First-principles data

A15 Nb₃Au by DFT-PBEsol → density of states within about 0.4 eV of the Fermi level 1.163 states/eV per atom, shear modulus (Hill average) 75.95 GPa, Young's modulus (Hill average) 202.9 GPa, elastic constant C11 387.6 GPa, elastic constant C12 115.2 GPa, elastic constant C44 50.30 GPa
NbWSe4 [P-6m2] by optB88-vdW → density of states within about 0.4 eV of the Fermi level 0.416 states/eV per atom
2H-MoS2 [P63/mmc], In substituting for Mo, 1 in 8 by DFT-PBEsol (remark: doubtful) → net spin moment of the cell 0.000 μB, largest spin moment on one atom 0.000 μB
rhombohedral gallium(III) phosphide [R3̄m], (0001) surface, d_slab = 19.3 Å by DFT-PBE → surface energy 1.44 J/m2 [experimental value: GaP (zinc-blende, F-43m): surface energy = 1.9 J/m² ((110) face)]
monoclinic Na₃BN₂ [P2₁/c], germanium substitutional on boron, 1-in-4 replacement by PBE+D3(BJ) (remark: doubtful: it includes the strain energy of another functional's geometry) → substitution energy 3.94 eV
trigonal InGaAlN₃ (indium gallium aluminum nitride) [P3m1], neutral indium-on-gallium antisite defect, biaxial ε_∥ = -1.5%, (0001) plane in the ordered lattice's basis, cell size 24 atoms, μ_i at pure-element values by DFT-PBE → formation energy 1.54 eV
rhombohedral Ca₂SeTe [R3̄m], arsenic substitutional on selenium, 1-in-7 replacement by DFT-PBE → lattice constant a 4.373 Å, lattice constant c 21.42 Å, mean distance from the doped site to its 6 nearest neighbours 3.010 Å, change in volume per atom 0.095 %
tetragonal intermetallic RuCuAl₄ [I422] by PET-OMat-S (machine-learned potential) (remark: doubtful: the cell is unstable against strain in DFT) → elastic constant C44 41.90 GPa, Poisson's ratio (Hill average) 0.325